Simulation summary

Ba2Pd6AlGe [C2/m] | r²SCAN | absorption of a small sphere in water (400 to 700 nm) 18 μm²/μm³ | absorption of a small sphere in water (700 to 1350 nm) 6.4 μm²/μm³
Hf2Pt9Zn [P4/mmm] | r²SCAN | absorption of a small sphere in water (400 to 700 nm) 8.1 μm²/μm³ | absorption of a small sphere in water (700 to 1350 nm) 3.1 μm²/μm³
RuCa₂Si₂ [C2/m] | r²SCAN | absorption of a small sphere in water (400 to 700 nm) 17 μm²/μm³ | absorption of a small sphere in water (700 to 1350 nm) 7.5 μm²/μm³
Y₃As₂ [P3̄m1] | r2SCAN+rVV10 | absorption of a small sphere in water (400 to 700 nm) 18 μm²/μm³ | absorption of a small sphere in water (700 to 1350 nm) 8.8 μm²/μm³
PtMgBa₂O₆ [Fm3̄m] | r²SCAN | absorption of a small sphere in water (400 to 700 nm) 9.4 μm²/μm³ | absorption of a small sphere in water (700 to 1350 nm) 13 μm²/μm³
Ni₃Ti₅ [I4/mcm] | r²SCAN | absorption of a small sphere in water (400 to 700 nm) 13 μm²/μm³ | absorption of a small sphere in water (700 to 1350 nm) 4.8 μm²/μm³
Er2Ni2Al [Immm] | r²SCAN | absorption of a small sphere in water (400 to 700 nm) 19 μm²/μm³ | absorption of a small sphere in water (700 to 1350 nm) 5.4 μm²/μm³
AlPtRhTi [I4̄m2] | r²SCAN | absorption of a small sphere in water (400 to 700 nm) 8.8 μm²/μm³ | absorption of a small sphere in water (700 to 1350 nm) 4.3 μm²/μm³
Ga₂Pt₃Ca [P6/mmm] | r²SCAN | absorption of a small sphere in water (400 to 700 nm) 22 μm²/μm³ | absorption of a small sphere in water (700 to 1350 nm) 4.1 μm²/μm³
Ga₈Cu₃Y₃ [C2/m] | r²SCAN | absorption of a small sphere in water (400 to 700 nm) 12 μm²/μm³ | absorption of a small sphere in water (700 to 1350 nm) 4.4 μm²/μm³
CuPdCaSi₂ [I4̄m2] | r²SCAN | absorption of a small sphere in water (400 to 700 nm) 27 μm²/μm³ | absorption of a small sphere in water (700 to 1350 nm) 6.5 μm²/μm³
Ag3Au3Sn2 [C2/m] | r²SCAN | absorption of a small sphere in water (400 to 700 nm) 14 μm²/μm³ | absorption of a small sphere in water (700 to 1350 nm) 3.4 μm²/μm³
Au₄CuPd₂ [C2/m] | r²SCAN | absorption of a small sphere in water (400 to 700 nm) 21 μm²/μm³ | absorption of a small sphere in water (700 to 1350 nm) 5.3 μm²/μm³
ZnAuPd₆ [P4/mmm] | r²SCAN | absorption of a small sphere in water (400 to 700 nm) 19 μm²/μm³ | absorption of a small sphere in water (700 to 1350 nm) 4.1 μm²/μm³
Al₈Cu₄Ba [I4/mmm] | r²SCAN | absorption of a small sphere in water (400 to 700 nm) 8.7 μm²/μm³ | absorption of a small sphere in water (700 to 1350 nm) 3.4 μm²/μm³
Pt₂Ge [I4/mmm] | r²SCAN | absorption of a small sphere in water (400 to 700 nm) 20 μm²/μm³ | absorption of a small sphere in water (700 to 1350 nm) 4.9 μm²/μm³